HfZrO4 (Pc), H_i–Sc_Hf, polar orthorhombic phase, Hf and Zr in alternate (001) planes, charge -1, spin 1/2, about C1 symmetry, nucleus: Zr with 7 O at 2.05 to 2.25 Å, 3.54 Å from the atom with the most spin
functional: DD-PBE0 on HSE06 geometries
remark: not checked against measurements; this charge is never the stable one
⁹¹Zr quadrupole coupling constant CQ: -21.1 MHz